Task: estimate the DFT-r2SCAN result for an O atom (neighbours Ga at 1.89 Å (which has 4 O), Ga at 1.91 Å (4 O), Zn at 1.95 Å (4 O); 2.12 Å from the defect) at an O vacancy (charge +2; the missing O was bonded to 2 In and 1 Ga; nearest metals Ga at 2.0 Å, In at 2.4 Å, Zn at 2.8 Å, Ga at 2.8 Å and In at 2.8 Å) in low-density amorphous InGaZnO4 (4.75 g/cm³) (remark: not checked against measurements; a learned potential made the glass; includes a lasting rearrangement of the glass; without the cell's charged background, about 0.2 eV higher per unit of positive charge; with the core hole its sign may differ).
Answer: O 1s binding energy shift in the initial-state approximation, relative to the O mean in the pristine film 0.49 eV and defect-induced initial-state shift in the O 1s binding energy of the same atom 1.33 eV